Ca2Fe3O8 (P-1) was studied in r2SCAN, where its max. atomic moment equals 3.03 μ_B, its magnetisation μ_0M equals 0.00 T and its magnetic energy difference ΔE = E_other − E_FM (lowest-energy other order) equals -164.4 meV per magnetic atom.
NaNO3 (Cmcm) was studied in r2SCAN, where its net magnetization equals 0.0 μB per atom.
Hf2SnS6 (P-3m1) was studied in PBE, where its volume per atom equals 27 Å³/atom.
Within r2SCAN, NaLiSiF6 (P321) is found to have a calculated density of 2.87 g/cm3, an energy relative to the most stable decomposition products of 1 meV atom⁻¹ and an energy of cohesion of 4.76 eV per atom.